Computed values

We ran r2SCAN+rVV10 on aluminum-doped HfO2 in the polar Pca2_1 phase, Al on 6.25% of cation sites with compensating V_O on 1.56% of O sites (film constrained in plane to the (001) net of the polar phase, biaxially strained by -3%, own lowest-energy orientation, alloy modeled by one Hf30Al2O63 SQS) and found that its volume per cation is 32.40 Å3 and its half the trace of the in-plane stress tensor (tensile positive) is -4.8 GPa.